Computed values

When orthorhombic PtPb$_{4}$ [Ccce, no. 68] is calculated with PBEsol, the minimum optical phonon frequency ω$_{min}$ at the Γ point (imaginary modes negative) is 28.98 cm⁻¹.